Computed values

Ir2HfAl in P4/mmm
functional: DFT (r2SCAN)
real dielectric function ε1(633 nm): 7.2
optical dielectric constant (imaginary part, 633 nm): 13

C14H22Cl4N2NiO10 in P-1
functional: r²SCAN+rVV10
C 2p electron count per atom (filled states): 2.5
DOS-weighted average of E − E_VBM over occupied C 2p states: -5.69 eV
O 2p electron count per atom (filled states): 4.8
DOS-weighted average of E − E_VBM over occupied O 2p states: -4.11 eV
Cl 3p electron count per atom (filled states): 5.0
DOS-weighted average of E − E_VBM over occupied Cl 3p states: -3.74 eV